Calculated properties

strontium aluminum niobium oxide (SrAlNbO5) [#15], substitutional titanium impurity at the niobium site, 1-in-4 replacement by DD-RSH-CAM -> calculated largest energy gap near the Fermi level 3.971 eV, calculated energy separation between the highest filled and lowest empty states 1.326 eV, net spin magnetisation per cell 1 μB, largest atomic spin magnetic moment 0.285 μB